H2YGaO4 in Pm, monoclinic by LDA → volume per atom 9 Å³ per atom
hexagonal diamond Sn, (0001) surface, 15.4 Å slab, dangling bonds saturated with H by RPBE (remark: doubtful) → density of states N(E) averaged over approximately E_F ± 0.2 eV 0.022 states/eV per atom
LaSi2TaO8 in I-4m2, tetragonal, (1 0 0) surface, 3.4 Å thick by PBE (remark: doubtful: it includes the strain energy of another functional's geometry) → E_surf 0.8 J/m^2
Ta2SnGeO8 in I-4 by PBE (remark: doubtful) → electron band mass 1.00 m₀
GaAl3P3As in Cm by PBEsol → calculated VBM–CBM gap 1.3 eV
MgSn5O6 in Pm, sheet, 2 layers by MACE-MPA-0+D3(BJ) (machine-learned potential) → cleavage energy 0.6 J/m^2
NbMo in Cmmm, orthorhombic, (1 0 0) surface, 4.8 Å thick by AM05 → density of states N(E) averaged over approximately E_F ± 0.2 eV 1.361 states/eV per atom
PbSO3 in Pnma, orthorhombic by LDA (remark: doubtful: it includes the strain energy of another functional's geometry) → ΔH_f -1.5 eV atom⁻¹ [measured: formation enthalpy = -657 kJ/mol, or -1.36 eV/atom (298.15 K)]
YGaAlN3 in Cc by PBEsol → ΔH_f -1.2 eV atom⁻¹
Fe2Co2Ni in Imm2, orthorhombic by PBE → volumetric mass density 8.513 g/cm3, average nearest-neighbour interatomic distance 2.494 Å, unit-cell parameter a 2.527 Å, lattice parameter b 3.466 Å, c-axis length 12.84 Å, average distance between Ni and its 12 nearest neighbours 2.511 Å
LiNbO3-type LiTaO3, (11-20) surface, 5.1 Å thick by PBE (remark: doubtful: it includes the strain energy of another functional's geometry) → E_surf 1.0 J/m^2
RbLaCl4 in R-3m, rhombohedral, (11-20) surface, 10.2 Å thick by PBE+D3(BJ) → calculated VBM–CBM gap 3.8 eV
NbCoPtSi2 in I-4m2, tetragonal by PBEsol → unit-cell parameter a 3.679 Å, c-axis length 10.22 Å, volumetric mass density 9.681 g/cm3, average nearest-neighbour interatomic distance 2.406 Å, average distance between Pt and its 4 nearest neighbours 2.322 Å
spinel Sn3N4 in Fd-3m, cubic, point defect V(Sn) (q = 0) (4-fold site), 28-site supercell by PBE → net spin magnetization integrated over the cell 4.001 Bohr magnetons, maximum local spin moment 0.526 Bohr magnetons
ZnCdIn4S8 in F-43m by HSE06@PBE → calculated VBM–CBM gap 2.1 eV
Ni6CuIn3Au2 in Pmm2, orthorhombic by PET-OMat-S (machine-learned potential) → ΔH_f 0.0 eV atom⁻¹
SrPd2Ge2 in I4/mmm, tetragonal, (1 0 0) surface, 4.4 Å thick by MACE-MPA-0 (machine-learned potential) → E_surf 0.8 J/m^2
LiSrIn3P4 in P-43m, cubic by WC → calculated largest E_g near the Fermi energy 0.377 eV, calculated E_LUMO − E_HOMO 0.377 eV
ZrTi3Mo4Si8 in C2, monoclinic, point defect C(i) (q = 0), 32-site supercell by PBEsol → max. displacement of host atoms 0.221 Å
Si3GeSn2 in Imm2, orthorhombic, (1 0 0) surface, 6.2 Å slab, dangling bonds saturated with H by RPBE → conduction band minimum below the vacuum level 3.6 eV
TiS, thin (11-20)-oriented layer, around 11 angstroms thick, outermost sulfur swapped out for tellurium by PBEsol → density of states N(E) averaged over approximately E_F ± 0.2 eV 0.747 states/eV per atom, spin polarization near E_F 8.57 %, maximum local spin moment 0.601 Bohr magnetons
BaTe, thin (110)-oriented layer, slab thickness of about 10 Å by WC → conduction band minimum below the vacuum level 1.7 eV
CdZnO2 in R3m by PBE → volume per atom 15 Å³ per atom
Sn2GeSe6 in P-31m, trigonal by PBE+D3(BJ) → min. optical phonon freq. at Γ (imag. as negative) 48.84 cm⁻¹